Calculated properties

a-In-Zn-O (cation ratio In:Zn = 2:1), O atom (bonded to 3 In; 3.04 Å from the defect) at an O vacancy (charge +2; the missing O was bonded to 3 In and 1 Zn; nearest metals In at 2.3 Å, Zn at 2.4 Å, In at 2.7 Å, In at 2.8 Å and In at 3.0 Å); LAK on r2SCAN geometries (remark: such values missed their lab check; a learned potential made the glass; includes a lasting rearrangement of the glass); ¹⁷O quadrupolar coupling constant C_Q 5.57 MHz
bilayer of α-In2Se3-type Al2Te3 (fourfold side up) on α-In2Se3-type Al2Te3 (fourfold side down) sliding from AbBcA BcAaB to AbBcA CaBbC stacking, stacking notation starts at the bottom, capitals mark anions; r2SCAN+rVV10 (remark: not checked against measurements); unit-cell parameter frozen at the single-layer value 4.085 Å; magnitude of the electrostatic potential difference between the vacua on either side of a lone α-In2Se3-type Al2Te3 layer on this lattice 1.431 V; interlayer binding energy (in AbBcA BcAaB stacking) 16.04 meV/Å²; peak interlayer shear stress (out of AbBcA BcAaB stacking) 309 MPa
the reaction Si2Cl6* → SiCl2SiCl3* + Cl* on Si-terminated IrSi(011) (axes b < a < c) precovered with 3.8 PF3 per nm², 1.57 nm² cell; harmonic transition-state theory on rev-vdW-DF2 (remark: this method missed its lab check on clean surfaces' barriers; the saddle has no imaginary mode on a rigid slab; the saddle is mainly another motion than the bond's breaking; may be too fast, as any rise to the separated fragments isn't counted); log10 of the rate constant of the forward reaction in s⁻¹ at 200 °C -2.4; log10 of the rate constant of the forward reaction in s⁻¹ at 300 °C 0.2; log10 of the rate constant of the forward reaction in s⁻¹ at 400 °C 2.0; log10 of the reactive sticking probability at 300 °C, assuming no blocking by the layer -12.8
β-Si3N4(0001) with 6.0 × 10¹⁴ NH2/cm² and 6.0 × 10¹⁴ NH/cm², etch step (*N)2(*NH)Si(OCH3) + HF(g) + H2O(g) → (*N)2SiF(OCH3)···*NH2 + H2O(g) (HF adding across the Si-N back bond (to *NH), with H2O as the proton's relay), 1.50 nm² surface cell; transition-state theory on rev-vdW-DF2//r2SCAN+rVV10 (remark: r2SCAN+rVV10 missed its lab check on barriers; the products lie above the transition state); base-10 logarithm of the first-order rate constant in s⁻¹ for reaction of the adsorbed reactant at 25 °C -8.5; base-10 logarithm of the first-order rate constant in s⁻¹ for reaction of the adsorbed reactant at 250 °C 0.6; base-10 logarithm of the first-order rate constant in s⁻¹ for reaction of the adsorbed reactant at 600 °C 5.3
(111)-oriented TiN with one NH on every N site of the next growth layer, C atom (bonded to O and 2 C, and to Ti of the surface) of intact adsorbed hexafluoroacetylacetone (enol), adsorption density 1.08 nm⁻²; RPBE ΔSCF on r2SCAN+rVV10 geometries (remark: not checked against measurements; an idealized termination; a bond of the surface opens); core-level C 1s binding-energy shift (relative to C bonded to O and 2 C in gaseous Hhfac, 1.31, 1.36 and 1.52 Å from its heavy neighbours, after adding the adsorbate-free surface's work function) -6.08 eV
amorphous InGaZnO4 with 6.9 OH per nm², surface O atom (bonded to 2 Ga, and to Hf of the adsorbate; 1.4 Å below the adsorbate-free surface's top heavy atom) beside the adsorbed product of the step O-Hf(NEtMe)3* + H2O → O-Hf(NEtMe)2(OH)* + HNEtMe (earlier: Hf(NEtMe)4 binds at O-H and loses NEtMe as HNEtMe), coverage 0.86 per nm²; r2SCAN+rVV10 (remark: one small patch, and a learned potential made the glass; the surface is metastable, as it has a lower form; the product may have lower forms); shortest O–Ga bond length 1.79 Å; longest O–Ga bond 1.86 Å; O(surface)-Hf(adsorbate) bond distance 2.25 Å
monolayer of WSe2, one impact of a neutral 25 eV Xe atom, incident along the normal, on a line that passes 0.51 Å from Se at the top and 1.48 Å from W 1.7 Å below the top, slab at 0 K; r2SCAN molecular dynamics (remark: not checked against measurements; one trajectory, not a mean); number of lost slab bonds between the atoms that remain, after relaxing 2; newly formed bond count in the slab among the atoms that remain, after relaxation 1
clean Ge(100)-p(2×2) with buckled dimers, band of the Hf-N stretch of N bonded to two C and Hf (mixed with the rock of CH3 bonded to N; symmetric N-C stretch of CH3 bonded to N; one mode per cell) at the reacting site after the step Hf(NMe2)4 → Hf(NMe2)3* + NMe2*, cell area 1.3 nm²; r2SCAN+rVV10 (remark: not checked against measurements; the product may have lower forms); IR band intensity per simulation cell (electric field along the surface normal) 0.6 km/mol
W (Pm-3n), S trapped at a vacancy, the lowest of the inequivalent W sites, vacancies in equilibrium, under 1 bar of S2, if no compound forms; r²SCAN (remark: not checked against measurements); log10 of the equilibrium concentration of dissolved S in atoms per host atom at 100 °C -25.6; log10 of the equilibrium concentration of dissolved S in atoms per host atom at 400 °C -16.1; log10 of the equilibrium concentration of dissolved S in atoms per host atom at 800 °C -11.6
a-Ga-Zn-O (cation ratio Ga:Zn = 1:1), O atom (bonded to 1 Ga and 2 Zn; 3.85 Å from the defect) at an O vacancy holding two H (charge +2; as one H on metal and a hydroxyl; the missing O was bonded to 2 Ga and 1 Zn; nearest metals Zn at 1.7 Å, Ga at 1.8 Å, Ga at 3.0 Å, Ga at 3.1 Å and Ga at 3.6 Å); r²SCAN (remark: such values missed their lab check; a learned potential made the glass; includes a lasting rearrangement of the glass); ¹⁷O quadrupolar coupling constant C_Q 4.83 MHz; asymmetry ηQ of the quadrupole coupling tensor 0.56
added Mo atom in a-Na2Si2O5, total charge 0, sample mean over the set of cells; PBEsol on r2SCAN geometries (remark: not checked against measurements; a learned potential made the glass; a lower path may be missing; a saddle is unconfirmed; an electronic state is unsure); energy barrier to migrate 10 Å from the most stable site 3.89 eV
strontium-doped tetragonal HfO2 (P42/nmc), 3.12% of cation sites, with O vacancies on 1.56% (compensating) plus 3.12% (uncompensated) of O sites, relaxed lattice parameters and positions (zero stress), one Hf31SrO61 SQS, no configurational averaging; HSE (remark: the same calculation in r2SCAN+rVV10 missed its lab check; the tetragonal cell is distorted, and is tetragonal only on average); average clamped static dielectric constant 28.8; lowest principal clamped static permittivity ε^S 21.2; ε2^S (static, ε1^S ≤ ε2^S ≤ ε3^S, principal values) 28.5; highest principal static relative permittivity at constant strain 36.8